Calculated properties

DFT (PBE) run on LaCeBr6 in P-6, hexagonal, +3% uniaxial deformation along [0001] finished: largest on-site spin moment = 0.991 μB, uniaxial stress σ (positive in tension) = 0.647 GPa
MACE-MPA-0 (machine-learned potential) run on HgMnS2 in Cm, -1.6% biaxial strain in the (001) plane finished: strain energy per atom = 2.872 meV/atom, mean in-plane normal stress in the tension-positive convention = -1.162 GPa